delafossite AgInO₂ in R-3m, +1% biaxial strain in the (0001) plane, other dimensions held by DFT-PBEsol -> mean distance to the closest neighbouring atom 2.102 Å, smallest first-neighbour distance of silver 2.074 Å, first-shell Ag bond distance (max.) 2.074 Å
PdTe2 in P-3m1, -4.5% uniaxial strain along [11-20], other dimensions held by DFT-PBEsol -> mean distance to the closest neighbouring atom 2.672 Å, smallest first-neighbour distance of tellurium 2.672 Å, first-shell Te bond distance (max.) 2.673 Å
Zr4CN3 in Pm-3m, on the lattice of Ti4CN3 by DFT-PBEsol -> mean distance to the closest neighbouring atom 2.112 Å, ⟨d_NN⟩ (Zr site, 6-fold coordination) 2.112 Å
CuSn in P6₃/mmc, on the lattice of AlCu by DFT-PBEsol -> mean distance to the closest neighbouring atom 2.568 Å, ⟨d_NN⟩ (Sn site, 12-fold coordination) 2.658 Å
GeNaZn in P4/nmm, on the lattice of NaAlGe by DFT-PBEsol -> mean distance to the closest neighbouring atom 2.768 Å, ⟨d_NN⟩ (Zn site, 8-fold coordination) 2.766 Å
CN₂NbZr₂ in P-3m1, on the lattice of Zr2VCN2 by DFT-r2SCAN -> mean distance to the closest neighbouring atom 2.228 Å, ⟨d_NN⟩ (Nb site, 6-fold coordination) 2.195 Å
ferroelectric NNaO₂, +1.5% shear strain between [010] and [100] by DFT-r2SCAN -> mean distance to the closest neighbouring atom 1.555 Å, first-shell Na bond distance (max.) 2.549 Å
AlNi in P-6m2, on the lattice of TiAl by DFT-PBEsol -> mean distance to the closest neighbouring atom 2.834 Å, ⟨d_NN⟩ (Ni site, 12-fold coordination) 2.841 Å
In2NP in P-4m2, on the lattice of In2NAs by DFT-r2SCAN -> mean distance to the closest neighbouring atom 2.346 Å, ⟨d_NN⟩ (P site, 4-fold coordination) 2.537 Å
zinc-blende CdTe, +2.4% uniaxial strain along [110], other dimensions held by DFT-PBEsol -> mean distance to the closest neighbouring atom 2.828 Å, smallest first-neighbour distance of cadmium 2.828 Å, first-shell Cd bond distance (max.) 2.840 Å
Al₂CuIr in P4/mmm, on the lattice of NiCuAl2 by DFT-PBEsol -> mean distance to the closest neighbouring atom 2.504 Å, ⟨d_NN⟩ (Ir site, 8-fold coordination) 2.542 Å
SrZn2Sb2 in P-3m1, on the lattice of CaZn2Sb2 by DFT-r2SCAN -> mean distance to the closest neighbouring atom 2.782 Å, ⟨d_NN⟩ (Sr site, 6-fold coordination) 3.252 Å
chalcopyrite AgGaS₂ in I-42d by DFT-PBEsol -> mean distance to the closest neighbouring atom 2.340 Å, unit cell dimension a 5.650 Å; vs measured: a = 5.754, c = 10.3 Å (chalcopyrite)
AlRu in Pm-3m, on the lattice of CoAl by DFT-PBEsol -> mean distance to the closest neighbouring atom 2.444 Å, ⟨d_NN⟩ (Ru site, 8-fold coordination) 2.444 Å
rock-salt BaSe, -3% uniaxial strain along [111], other dimensions held by DFT-PBEsol -> mean distance to the closest neighbouring atom 3.250 Å, smallest first-neighbour distance of barium 3.250 Å, first-shell Ba bond distance (max.) 3.250 Å
CdHgTe₃Zn in P3m1, on the lattice of MgHgZnTe3 by DFT-PBEsol -> mean distance to the closest neighbouring atom 2.717 Å, ⟨d_NN⟩ (Cd site, 4-fold coordination) 2.781 Å
RhSbTi in F-43m, on the lattice of TiCoSb by DFT-PBEsol -> mean distance to the closest neighbouring atom 2.519 Å, ⟨d_NN⟩ (Rh site, 8-fold coordination) 2.519 Å
rock-salt ZrC in Fm-3m, +1.12% shear strain between [110] and [001] by DFT-PBEsol -> mean distance to the closest neighbouring atom 2.334 Å, smallest first-neighbour distance of zirconium 2.334 Å, first-shell Zr bond distance (max.) 2.334 Å
3C-CSi in F-43m, +1.8% shear strain between [001] and [110] by DFT-PBEsol -> mean distance to the closest neighbouring atom 1.878 Å, smallest first-neighbour distance of silicon 1.878 Å, first-shell Si bond distance (max.) 1.897 Å
Mo₂N in P4₂/mnm, on the lattice of Ti2N by DFT-r2SCAN -> mean distance to the closest neighbouring atom 1.998 Å, ⟨d_NN⟩ (Mo site, 3-fold coordination) 2.082 Å
ordered GaP₀.₅Sb₀.₅ in P3m1, on the lattice of In2PSb by DFT-PBEsol -> mean distance to the closest neighbouring atom 2.596 Å, ⟨d_NN⟩ (Ga site, 4-fold coordination) 2.688 Å
NiTe in P6₃/mmc, on the lattice of PdTe by DFT-PBEsol -> mean distance to the closest neighbouring atom 2.781 Å, ⟨d_NN⟩ (Ni site, 8-fold coordination) 2.787 Å
antifluorite Li₂S in Fm-3m, -3% uniaxial strain along [111], other dimensions held by DFT-PBEsol -> mean distance to the closest neighbouring atom 2.392 Å, smallest first-neighbour distance of lithium 2.392 Å, first-shell Li bond distance (max.) 2.435 Å
211 MAX phase AlCTi₂, on the lattice of Ti2GaC by DFT-PBEsol -> mean distance to the closest neighbouring atom 2.268 Å, ⟨d_NN⟩ (Al site, 12-fold coordination) 2.931 Å
rhombohedral GeTe, +3% biaxial strain in the (11-20) plane, other dimensions held by DFT-PBEsol -> mean distance to the closest neighbouring atom 2.838 Å, smallest first-neighbour distance of germanium 2.838 Å, first-shell Ge bond distance (max.) 3.275 Å
AlIrRhTi in P4mm, on the lattice of TiRhCoAl by DFT-PBEsol -> mean distance to the closest neighbouring atom 2.552 Å, ⟨d_NN⟩ (Ir site, 8-fold coordination) 2.575 Å
Rb2HgO2 in I4/mmm, on the lattice of Cs2HgO2 by DFT-PBEsol -> mean distance to the closest neighbouring atom 2.316 Å, ⟨d_NN⟩ (Rb site, 5-fold coordination) 3.066 Å
LiZnP in F-43m, -2.25% uniaxial strain along [111], other dimensions held by DFT-PBEsol -> mean distance to the closest neighbouring atom 2.418 Å, smallest first-neighbour distance of zinc 2.414 Å, first-shell Zn bond distance (max.) 2.453 Å
IrRh₂Ta in P4/mmm, on the lattice of TaIrCo2 by DFT-PBEsol -> mean distance to the closest neighbouring atom 2.611 Å, ⟨d_NN⟩ (Rh site, 12-fold coordination) 2.618 Å
CTa in P-6m2, on the lattice of TaN by DFT-PBEsol -> mean distance to the closest neighbouring atom 2.218 Å, ⟨d_NN⟩ (C site, 6-fold coordination) 2.218 Å
V in Im-3m, +1% biaxial strain in the (001) plane, other dimensions held by DFT-PBEsol -> mean distance to the closest neighbouring atom 2.580 Å, smallest first-neighbour distance of vanadium 2.580 Å, first-shell V bond distance (max.) 2.580 Å
BaF₂ in Fm-3m, on the lattice of PbF2 by DFT-PBEsol -> mean distance to the closest neighbouring atom 2.552 Å, ⟨d_NN⟩ (Ba site, 8-fold coordination) 2.552 Å